Computed values

We ran SevenNet-0 (machine-learned potential) on the (101) surface of Fe2B (space group I4/mcm) (4.8 Å film) and found that its surface energy is 3.12 J/m².
When the (10-10) surface of C14 HfAl2 (space group P63/mmc) (9.1 Å film) is calculated with r2SCAN+D3(BJ), the surface energy is 2.12 J/m².
When a (11-20)-oriented surface of ScAuGe (space group P6_3mc) (8.7 Å slab) is calculated with WC (remark: doubtful: it includes the strain energy of another functional's geometry), the surface energy is 1.57 J/m².
When a (1 0 0)-oriented surface of ordered NiGe0.5Si0.5 (space group Pmn2_1) (5.0 Å slab) is calculated with PBEsol, the surface energy is 1.86 J/m².
We ran optB86b-vdW on a (0 0 1)-oriented surface of Ru2Si (space group Pnma) (11.1 Å slab) (remark: doubtful: it includes the strain energy of another functional's geometry) and found that its surface energy is 2.72 J/m².
When a (11-20)-oriented surface of Re3N (space group P-6m2) (5.6 Å slab) is calculated with LDA (remark: doubtful: it includes the strain energy of another functional's geometry), the surface energy is 4.08 J/m².
When a (1 1 0)-oriented surface of Ru3Ni (space group Pmmm) (6.5 Å slab) is calculated with PET-OMat-S (machine-learned potential), the surface energy is 2.27 J/m².
We ran PBEsol on a (1 0 0)-oriented surface of titanium monosilicide (space group Cmmm) (9.0 Å slab) and found that its surface energy is 1.78 J/m².